DFT results

## gas-phase ion-pair formation e⁻ + HfCl3(Me-amd) → HfCl3⁺ + Me-amd⁻ + e⁻, Me-amd: N,N'-dimethylacetamidinato
ωB97M-V//ωB97X-D3(BJ) results
remark: not checked against measurements
thermochemical threshold Eth(0 K): 11.30 eV

## charge-compensated Al-doped HfO2, space group Pbcn (No. 60), 6.25% cation-site doping, 1.56% of O sites vacant, +3% biaxial strain relative to the polar phase's (111) plane, lowest-energy orientation for this phase, one Hf30Al2O63 SQS cell
r2SCAN results
remark: not checked against measurements
energy difference ΔE w.r.t. the monoclinic (m) film: 24.8 meV per formula unit

## clean TiN(100), full inhibitor layer of pivalic acid (bound by tBuCOOH → C5H9O2* + ½ H2), 3.9 molecules per nm² in a 1.78 nm² surface cell
r²SCAN+rVV10 results
remark: its electronic state is in doubt
Φ: 3.09 eV

## dissociation of gaseous GeCl(NH2)2⁻ into GeCl(NH2)⁻ and NH2
ωB97M-V//ωB97X-D3(BJ) results
remark: not checked against measurements
0 K dissociation energy: 3.37 eV